## 4H-silicon carbide, B-for-Si substitution, on the 2b site with 4 C neighbours at a mean 1.89 Å, with the pure elements as reservoirs
HSE06 results
remark: not checked against measurements
defect formation energy with EF halfway between the VBM and CBM: 1.78 eV
stable charge state q at midgap EF: -1 e
E_f(q = 0, EF = E_VBM): 3.03 eV
E_f(q = -1, EF = E_VBM): 3.35 eV